Within r2SCAN ΔSCF on r2SCAN+rVV10 geometries, a surface Ru atom (bonded to 6 Al and 4 Ru, and to O of the adsorbate; level with the adsorbate-free surface's top heavy atom; one of 2 alike) beside intact adsorbed OH on bare (110) face of RuAl (coverage = 1.00/nm2) (remark: its lab check passed, but had no case like this) is found to have a Ru 3d5/2 CLS relative to the substrate component of -0.01 eV, an initial-state Ru 3d5/2 chemical shift referenced to the substrate signal of 0.15 eV and a final-state contribution to the Ru 3d5/2 core-level shift relative to the substrate peak of -0.16 eV.